{"compound": "AbA BcB CbC BcB polytype of 4-layer WS₂", "system": "stacking order: bottom → top, anions: uppercase", "method": "LDA", "remark": "not checked against measurements; the LDA lacks long-range dispersion", "Eb per interface [meV/Å²]": 12.49}
{"compound": "parallel MoS₂ bilayer whose stacking order changes from AbA BcB to AbA CaC as one layer slides over the other", "system": "εxx = εyy = +2%, atomic planes listed from the bottom, A/B/C for anions and a/b/c for cations", "method": "LDA", "remark": "not checked against measurements; the LDA lacks long-range dispersion", "binding energy between the layers [meV/Å²]": 13.20}